Calculated properties

Li substituting for Ga adjacent to Sn substituting for Ga (Li_{Ga}–Sn_{Ga}) in monoclinic gallium(III) oxide (charge +1, spin 1, on the Ga site with 4 O at a mean 1.84 Å and the Ga site with 6 O at a mean 2.00 Å, about Cs symmetry) was studied in PBEsol on HSE06 geometries, where its summed spin population Σρ(Ga) equals -0.03 electrons, its summed spin population Σρ(Li) equals -0.01 electrons, its summed spin population Σρ(O) equals 2.04 electrons and its summed spin population Σρ(Sn) equals 0.00 electrons.